Computed values

Calculations on AlCHf [Pmma] with DFT (r2SCAN) yield a volumetric mass density of 8.83 g/cm3, a signed distance to the hull of all other phases (positive above) of 48 meV atom⁻¹, an atomization energy per atom of 6.55 eV per atom and a DOS(EF) of 0.23 per eV per atom.

Calculations on B12Ce2CoMn3 [Pmm2] with DFT (r2SCAN) yield a volumetric mass density of 6.40 g/cm3, a signed distance to the hull of all other phases (positive above) of 15 meV atom⁻¹, an atomization energy per atom of 5.93 eV per atom and a DOS(EF) of 0.32 per eV per atom.

Calculations on Co2MgSn [Fm-3m] with DFT (r2SCAN) yield a volumetric mass density of 7.54 g/cm3, a signed distance to the hull of all other phases (positive above) of 134 meV atom⁻¹, an atomization energy per atom of 3.57 eV per atom and a DOS(EF) of 0.24 per eV per atom.

With r²SCAN+U+rVV10, we obtain for Bi2O4V [C2/c] a volumetric mass density of 7.60 g/cm3, a signed distance to the hull of all other phases (positive above) of 52 meV atom⁻¹ and a DOS(EF) of 0.02 per eV per atom.

With r²SCAN+rVV10, we obtain for RbBa2BiTe [Pnma] a volumetric mass density of 5.13 g/cm3, a signed distance to the hull of all other phases (positive above) of 83 meV atom⁻¹ and an atomization energy per atom of 3.39 eV per atom.

Calculations on O5Sn2V [P2_1/c] with r²SCAN+U+rVV10 yield a volumetric mass density of 6.25 g/cm3 and a signed distance to the hull of all other phases (positive above) of 21 meV atom⁻¹.

With DFT (r2SCAN), we obtain for Cr7Ge [Im-3m] a volumetric mass density of 6.85 g/cm3, a signed distance to the hull of all other phases (positive above) of 27 meV atom⁻¹, an atomization energy per atom of 3.51 eV per atom and a DOS(EF) of 0.44 per eV per atom.

Calculations on AuF2Sb [Cmcm] with r²SCAN+rVV10 yield a volumetric mass density of 7.52 g/cm3, a signed distance to the hull of all other phases (positive above) of 242 meV atom⁻¹ and an atomization energy per atom of 3.53 eV per atom.

In experiments on AlPO4 (phase not stated), the density is 2.57 g/cm³ (single crystal). Calculations on AlPO4 [Imma] with DFT (r2SCAN) yield a volumetric mass density of 3.75 g/cm3, a signed distance to the hull of all other phases (positive above) of 225 meV atom⁻¹ and an atomization energy per atom of 5.69 eV per atom.

Calculations on zinc-blende manganese mononitride with DFT-PBEsol yield a volumetric mass density of 6.17 g/cm3, a signed distance to the hull of all other phases (positive above) of -91 meV atom⁻¹ and a DOS(EF) of 0.31 per eV per atom.

Calculations on Mg2Ni6Ga5 [Pm-3] with DFT (r2SCAN) yield a volumetric mass density of 7.28 g/cm3, a signed distance to the hull of all other phases (positive above) of 22 meV atom⁻¹, an atomization energy per atom of 3.86 eV per atom and a DOS(EF) of 0.49 per eV per atom.

When SiO2 (amorphous, fused quartz glass) is measured, the density is 2.2 g/cm³ (293 K). When SiO2 (phase not stated) is measured, the cohesive energy is 433 kcal/mol, or 6.26 eV per atom. Calculations on SiO2 (silica) [C2/m] with DFT (r2SCAN) yield a volumetric mass density of 2.30 g/cm3 and an atomization energy per atom of 6.44 eV per atom.